BaNiTe$_2$O$_8$ (R$\bar{3}$), up-up-down spin configuration
functional: DFT (PBEsol)
mean nearest-neighbor separation: 1.964 angstrom

MnFeCo2Pd6 (P21/m), on the lattice of MnFeCo2Ni6
functional: DFT (PBEsol)
mean nearest-neighbor separation: 2.422 angstrom
mean distance between the palladium site and the 12 closest atoms: 2.476 angstrom

HfTiNi2Si2 (Amm2), +3% biaxial strain in the (001) plane, other dimensions held
functional: DFT (r2SCAN)
mean nearest-neighbor separation: 2.514 angstrom
smallest first-neighbour distance of titanium: 2.413 angstrom
longest center-to-vertex distance in the Ti coordination polyhedron: 2.738 angstrom

V$_2$TaC$_2$ (C2/c), at the lattice parameters of Zr$_2$TaC$_2$
functional: DFT (r2SCAN)
mean nearest-neighbor separation: 2.125 angstrom
mean distance between the vanadium site and the 4 closest atoms: 2.239 angstrom

Lu$_2$S$_2$Te (Immm), at the lattice parameters of Y$_2$S$_2$Te
functional: hybrid DFT (HSE06)
mean nearest-neighbor separation: 2.774 angstrom
mean distance between the lutetium site and the 6 closest atoms: 2.833 angstrom

MnBi$_2$O$_6$ (P$\bar{3}$1m), at the lattice parameters of MgBi$_2$O$_6$
functional: DFT (r2SCAN)
remark: doubtful: the cell's symmetry or starting geometry may have kept it from a lower structure
mean nearest-neighbor separation: 2.029 angstrom
mean distance between the manganese site and the 6 closest atoms: 1.967 angstrom

Ti$_2$ScN (P6$_3$/mmc), at the lattice parameters of Zr$_2$ScN
functional: DFT (PBEsol)
mean nearest-neighbor separation: 2.422 angstrom
mean distance between the titanium site and the 3 closest atoms: 2.149 angstrom

Fe$_3$CoMnNi (P4mm), biaxially strained by +1.6% in the (001) plane, cell otherwise fixed
functional: DFT (PBEsol)
mean nearest-neighbor separation: 2.441 angstrom
smallest first-neighbour distance of manganese: 2.424 angstrom
longest center-to-vertex distance in the Mn coordination polyhedron: 2.456 angstrom

Fe$_4$ZnGa (C2/m), spin spiral, turn angle 120°
functional: DFT (PBEsol)
mean nearest-neighbor separation: 2.444 angstrom

CaCoF$_5$ (C2/m), biaxially strained by -3% in the (001) plane, cell otherwise fixed
functional: DFT (r2SCAN)
remark: doubtful: a control may not isolate what it is meant to, or may not be quite as described
mean nearest-neighbor separation: 1.917 angstrom
smallest first-neighbour distance of cobalt: 1.833 angstrom

Ba$_3$Be$_3$As$_2$PH$_3$ (R3), biaxially strained by +2.4% in the (10$\bar{1}$0) plane, cell otherwise fixed
functional: hybrid DFT (HSE06)
mean nearest-neighbor separation: 1.955 angstrom
smallest first-neighbour distance of hydrogen: 1.464 angstrom
longest center-to-vertex distance in the H coordination polyhedron: 1.464 angstrom

Nb$_2$CrFe$_3$ (P6$_3$/mmc), uniaxial ε_[0001] = +2.4%, ε$_⊥$ = 0
functional: DFT (PBEsol)
mean nearest-neighbor separation: 2.499 angstrom
smallest first-neighbour distance of chromium: 2.413 angstrom
longest center-to-vertex distance in the Cr coordination polyhedron: 2.413 angstrom

ZrPt$_3$S$_8$ (P$\bar{3}$m1), at the lattice parameters of TiPt$_3$S$_8$
functional: r2SCAN+D3(BJ)
mean nearest-neighbor separation: 2.416 angstrom
mean distance between the zirconium site and the 6 closest atoms: 2.530 angstrom

Co$_2$Pb$_5$ (R$\bar{3}$m), at the lattice parameters of Pt$_2$Pb$_5$
functional: DFT (r2SCAN)
mean nearest-neighbor separation: 2.873 angstrom
mean distance between the cobalt site and the 8 closest atoms: 2.893 angstrom

AcLaTl2Te3Se (C2/m), +1% biaxial strain in the (001) plane, other dimensions held
functional: hybrid DFT (HSE06)
mean nearest-neighbor separation: 3.244 angstrom
smallest first-neighbour distance of tellurium: 3.256 angstrom
longest center-to-vertex distance in the Te coordination polyhedron: 3.518 angstrom

NbV$_2$P (Cmcm), biaxially strained by -3% in the (001) plane, cell otherwise fixed
functional: DFT (r2SCAN)
mean nearest-neighbor separation: 2.369 angstrom
smallest first-neighbour distance of vanadium: 2.325 angstrom
longest center-to-vertex distance in the V coordination polyhedron: 2.931 angstrom

Mg$_4$Ni$_3$In (P4/mmm), at the lattice parameters of Mg$_4$Pd$_3$In
functional: DFT (r2SCAN)
mean nearest-neighbor separation: 2.755 angstrom
average first-shell bond length around the Ni site: 2.869 angstrom

UAu$_2$Sn (R$\bar{3}$m), uniaxial ε_[1$\bar{1}$00] = +2.25%, ε$_⊥$ = 0
functional: DFT (PBEsol)
mean nearest-neighbor separation: 2.991 angstrom
smallest first-neighbour distance of gold: 2.981 angstrom
longest center-to-vertex distance in the Au coordination polyhedron: 3.085 angstrom

MgAsP (C222), shear strain of +1.5% between the [001] and [010] directions
functional: hybrid DFT (HSE06)
mean nearest-neighbor separation: 2.379 angstrom
smallest first-neighbour distance of phosphorus: 2.202 angstrom
longest center-to-vertex distance in the P coordination polyhedron: 2.615 angstrom

Ba$_4$CuO$_5$ (I4/m), at the lattice parameters of Ca$_4$CuO$_5$
functional: DFT (r2SCAN)
mean nearest-neighbor separation: 2.100 angstrom
mean distance between the barium site and the 6 closest atoms: 2.468 angstrom

FeNi$_3$ (I4/mmm), at the lattice parameters of FePd$_3$
functional: DFT (PBEsol)
mean nearest-neighbor separation: 2.701 angstrom
mean distance between the nickel site and the 12 closest atoms: 2.703 angstrom

AuNaS (Cmcm), at the lattice parameters of AuCuS
functional: DFT (PBEsol)
mean nearest-neighbor separation: 2.283 angstrom
mean distance between the sodium site and the 3 closest atoms: 2.284 angstrom

VZrPtS$_6$ (P3m1), at the lattice parameters of HfZrPtS$_6$
functional: rev-vdW-DF2
mean nearest-neighbor separation: 2.472 angstrom
mean distance between the vanadium site and the 6 closest atoms: 2.446 angstrom

Cd$_2$PbSe$_2$Te (P3m1), at the lattice parameters of Cd$_2$HgSe$_2$Te
functional: DFT (r2SCAN)
mean nearest-neighbor separation: 2.705 angstrom
mean distance between the lead site and the 4 closest atoms: 2.991 angstrom

Ti$_2$WCr$_2$Mo (C2/m), at the lattice parameters of Zr$_2$WCr$_2$Mo
functional: DFT (r2SCAN)
mean nearest-neighbor separation: 2.734 angstrom
mean distance between the titanium site and the 16 closest atoms: 3.090 angstrom

LuFeNO (P4/mmm), spins up-down-up-down
functional: DFT (PBEsol)
mean nearest-neighbor separation: 2.144 angstrom

NbS2, sheet, +2% uniaxial strain in its plane, at right angles to a shortest lattice vector
functional: DFT (r2SCAN)
mean nearest-neighbor separation: 2.480 angstrom
vertical distance between the top and bottom atoms: 3.015 angstrom
smallest first-neighbour distance of sulfur: 2.480 angstrom
longest center-to-vertex distance in the S coordination polyhedron: 2.490 angstrom
in-plane lateral strain: -0.531 %

Mg2ZnCoF8 (P-1), +2.25% shear strain between [100] and [001]
functional: DFT (r2SCAN)
mean nearest-neighbor separation: 1.983 angstrom
smallest first-neighbour distance of cobalt: 1.984 angstrom
longest center-to-vertex distance in the Co coordination polyhedron: 2.066 angstrom

Hf$_2$TiSiO$_8$ (Cmm2), biaxially strained by -3% in the (001) plane, cell otherwise fixed
functional: DFT (PBEsol)
mean nearest-neighbor separation: 1.854 angstrom
smallest first-neighbour distance of oxygen: 1.774 angstrom
longest center-to-vertex distance in the O coordination polyhedron: 2.055 angstrom

ordered HfTe$_{0.25}$Se$_{0.75}$ (C2), biaxially strained by +1.6% in the (010) plane, cell otherwise fixed
functional: DFT (r2SCAN)
mean nearest-neighbor separation: 2.755 angstrom
smallest first-neighbour distance of selenium: 2.733 angstrom
longest center-to-vertex distance in the Se coordination polyhedron: 2.809 angstrom

CaCo5 (P6/mmm), +1.2% shear strain between [11-20] and [1-100]
functional: DFT (PBEsol)
mean nearest-neighbor separation: 2.462 angstrom
smallest first-neighbour distance of calcium: 2.802 angstrom
longest center-to-vertex distance in the Ca coordination polyhedron: 3.123 angstrom

ordered HfSe$_{1.75}$Te$_{0.25}$ (P3m1), at the lattice parameters of Pt$_4$Se$_7$Te
functional: r2SCAN+D3(BJ)
mean nearest-neighbor separation: 2.618 angstrom
mean distance between the hafnium site and the 6 closest atoms: 2.627 angstrom